| Crystal | Symmetry | Case | Theory | Remark | Result |
|---|---|---|---|---|---|
| Cr2Rh | Fd-3m | Mn substituting for Cr, 1 in 16 | r²SCAN+rVV10 | - | DOS within ~0.4 eV of E_F 0.825 states/eV per atom |
| MnS2 | Pm | neutral Cu interstitial, 24-atom cell | HSE | - | DOS within ~0.4 eV of E_F 0.221 states/eV per atom; spin polarisation near the Fermi level 18.23 %; net magnetic moment of the simulation cell (spin only) 0.643 Bohr magnetons; highest spin moment of any atom 3.631 Bohr magnetons |
| BaPtZn | P63/mmc | Al substituting for Zn, 1 in 12 | r²SCAN | - | DOS within ~0.4 eV of E_F 0.451 states/eV per atom |
| ordered BaGa0.5Al0.5 | R3m, rhombohedral | neutral point defect Vac_Ga, supercell size: 28 atoms | BEEF-vdW | - | DOS within ~0.4 eV of E_F 0.972 states/eV per atom |
| TiAl3-type VPd3 | - | point defect Fe_V, substitution level 1/8 | HSEsol | doubtful: the cell isn't fully relaxed | DOS within ~0.4 eV of E_F 0.460 states/eV per atom; spin polarisation near the Fermi level 8.67 %; net magnetic moment of the simulation cell (spin only) 14.4 Bohr magnetons; highest spin moment of any atom 3.761 Bohr magnetons |
| Fe2Co2PtNi7 | P4/mmm, tetragonal | - | GGA-PBEsol | - | DOS within ~0.4 eV of E_F 1.128 states/eV per atom; spin polarisation near the Fermi level -41.98 %; highest spin moment of any atom 2.752 Bohr magnetons |
| Hf2Pt9Sb | P4/mmm, tetragonal | vanadium-for-hafnium substitution, substitution level 1/4 | GGA-PBEsol | - | DOS within ~0.4 eV of E_F 0.579 states/eV per atom; spin polarisation near the Fermi level 25.74 %; net magnetic moment of the simulation cell (spin only) 1.862 Bohr magnetons; highest spin moment of any atom 1.533 Bohr magnetons |
| Nb3S4 | P63/m, hexagonal | - | r²SCAN | - | DOS within ~0.4 eV of E_F 0.423 states/eV per atom |